1. CH3CH2CH2C* → CH3CH2CHC* + H* on the Si-terminated (10-11) surface of hexagonal MoSi2: rev-vdW-DF2 C-H distance in the transition state (breaking bond) 1.51 Å, magnitude of the transition state's imaginary frequency (rigid slab) 596 cm-1, net Bader charge on the adsorbate in the transition state -1.63 e, zero-point correction to the forward barrier -0.15 eV
2. the reaction CH2CHCH* + O* → CHCHCH* + OH* on Mo(110): rev-vdW-DF2 C-H distance in the transition state (breaking bond) 1.51 Å, H-O distance in the transition state (forming bond) 1.21 Å, magnitude of the transition state's imaginary frequency (rigid slab) 1342 cm-1, net Bader charge on the adsorbate in the transition state -1.92 e, zero-point correction to the forward barrier -0.10 eV